First-principles data

compound, space group, case, theory, remark, electron effective mass [m_e]
As1 O8 P1 Sc2, I-4m2, -1.5% biaxial strain in the (001) plane, GGA-PBEsol, doubtful, 0.90
defect chalcopyrite ZnGa2Se4, I-4, -, GGA-PBE, -, 0.14
Ca2TiSnO6, Pmm2, -, GGA-PBE, -, 1.31
In2Al5P7, R3m, -, GGA-PBE, -, 0.36
MnZn4S5, P3m1, -0.8% biaxial strain in the (11-20) plane, GGA-PBEsol, -, 2.61
O3 Sn1 Zn1, R-3, on the lattice of ZnGeO3, DFT-LDA, -, 0.24
Ba2 O6 Pb1 Zr1, P4/mmm, "+2% uniaxial strain along [001], other dimensions held", GGA-PBEsol, -, 0.19
ScSbO4, Cmmm, +3.6% shear strain between [001] and [010], DFT-LDA, -, 0.32
SbVC2, R3m, -, r²SCAN+rVV10, doubtful: the gap is so narrow that the bands may be inverted, 0.73
Mo1 S2 Se2 W1, P3m1, +0.5% biaxial strain in the (0001) plane, GFN1-xTB (tight binding), -, 0.93
Mo3 S1 Se7 W1, -, "two-dimensional structure, -2% biaxial strain in its plane", LAK, -, 0.61
Ge1 O8 Ti3, R3m, +1.2% biaxial strain in the (0001) plane, DFT-LDA, -, 1.21